InGaZnO₄ in the R3m structure with 25% Ti occupancy of the Ga positions (dopant density 3.1×10²¹ cm⁻³) (crystal with Ga and Zn in separate layers, periodic array of neutral dopants, at the undoped r2SCAN lattice, no spin-orbit coupling) was studied in TASK on r2SCAN geometries (remark: not checked against measurements; dopant states pin the Fermi level, so the carrier count is an estimate), where its share of the conduction band edge on Ti equals 1.4 % and its spin splitting of the conduction band edge (minority minus majority) equals 0.028 eV.